Calculated properties

We ran DFT-HSE06 on the (001) face of F<sub>4</sub>MgMn [#15] (7.3 Å thick film) and found that its average distance from each atom to its closest neighbor is 1.992 angstrom, its distance between the top and bottom atomic planes of the slab is 7.031 angstrom and its closest atom–atom distance is 1.934 angstrom.
When the (11-20) face of InGaZnO<sub>4</sub> (IGZO) [#160] (5.0 Å thick film) is calculated with DFT-r2SCAN, the average distance from each atom to its closest neighbor is 1.937 angstrom, the distance between the top and bottom atomic planes of the slab is 3.533 angstrom and the closest atom–atom distance is 1.841 angstrom.
We ran DFT-r2SCAN on the (110) face of MnMoNbTa [#99] (6.6 Å thick film) (remark: doubtful: the cells may be in different spin or electronic states, so their differences needn't come from the stated change) and found that its average distance from each atom to its closest neighbor is 2.703 angstrom, its distance between the top and bottom atomic planes of the slab is 4.615 angstrom and its closest atom–atom distance is 2.690 angstrom.
We ran DFT-HSE06 on the (001) face of IrO<sub>4</sub>Ta [#12] (12.7 Å thick film) and found that its average distance from each atom to its closest neighbor is 1.908 angstrom, its distance between the top and bottom atomic planes of the slab is 10.86 angstrom and its closest atom–atom distance is 1.767 angstrom.
We ran DFT-r2SCAN on the (311) face of BaB<sub>6</sub> (barium hexaboride) [#221] (3.8 Å thick film) and found that its average distance from each atom to its closest neighbor is 1.820 angstrom, its distance between the top and bottom atomic planes of the slab is 3.106 angstrom and its closest atom–atom distance is 1.527 angstrom.
When the (100) face of FeLaRuSi<sub>2</sub> [#119] (8.2 Å thick film) is calculated with DFT-PBEsol, the average distance from each atom to its closest neighbor is 2.449 angstrom, the distance between the top and bottom atomic planes of the slab is 6.271 angstrom and the closest atom–atom distance is 2.290 angstrom.
When the (100) surface of Zr3W3N4 [C2] (3.9 Å film) is calculated with DFT-r2SCAN, the average distance from each atom to its closest neighbor is 2.055 angstrom, the distance between the top and bottom atomic planes of the slab is 2.678 angstrom and the closest atom–atom distance is 1.986 angstrom.
We ran DFT-r2SCAN on the (100) surface of Bi2Se2Te [Immm] (10.6 Å film) and found that its average distance from each atom to its closest neighbor is 2.845 angstrom, its distance between the top and bottom atomic planes of the slab is 8.919 angstrom and its closest atom–atom distance is 2.725 angstrom.
When the (001) face of Ca<sub>3</sub>Co<sub>4</sub>Ga<sub>2</sub> [#12] (7.7 Å thick film) is calculated with DFT-r2SCAN, the average distance from each atom to its closest neighbor is 2.526 angstrom, the distance between the top and bottom atomic planes of the slab is 6.279 angstrom and the closest atom–atom distance is 2.308 angstrom.
We ran DFT-r2SCAN on the (10-10) surface of Sc8Te [P-62m] (7.2 Å film) and found that its average distance from each atom to its closest neighbor is 3.002 angstrom, its distance between the top and bottom atomic planes of the slab is 5.412 angstrom and its closest atom–atom distance is 2.885 angstrom.
We ran DFT-r2SCAN on the (0001) face of Ba<sub>3</sub>CrN<sub>3</sub> [#176] (10.8 Å thick film) and found that its average distance from each atom to its closest neighbor is 2.139 angstrom, its distance between the top and bottom atomic planes of the slab is 8.182 angstrom and its closest atom–atom distance is 1.711 angstrom.
We ran rVV10 on a sheet of MnS5F [P1] (2 layers) and found that its average distance from each atom to its closest neighbor is 2.051 angstrom, its geometric thickness (center to center of the outermost atoms) is 12.27 angstrom and its mean spacing of neighbouring layers is 7.351 angstrom.
We ran DFT-r2SCAN on the (100) surface of WSnF5 [C2/c] (8.4 Å film) and found that its average distance from each atom to its closest neighbor is 1.996 angstrom and its distance between the top and bottom atomic planes of the slab is 7.127 angstrom.
We ran DFT-r2SCAN on the (100) face of MgNiPt<sub>2</sub> [#139] (5.9 Å thick film) and found that its average distance from each atom to its closest neighbor is 2.611 angstrom, its distance between the top and bottom atomic planes of the slab is 4.319 angstrom and its closest atom–atom distance is 2.540 angstrom.
When the (001) surface of CuZrF6 [C2/m] (8.3 Å film) is calculated with DFT-r2SCAN, the average distance from each atom to its closest neighbor is 1.921 angstrom, the distance between the top and bottom atomic planes of the slab is 8.072 angstrom and the closest atom–atom distance is 1.898 angstrom.
When the (100) face of RbSb [#19] (10.8 Å thick film) is calculated with DFT-r2SCAN, the average distance from each atom to its closest neighbor is 3.235 angstrom, the distance between the top and bottom atomic planes of the slab is 9.590 angstrom and the closest atom–atom distance is 2.738 angstrom.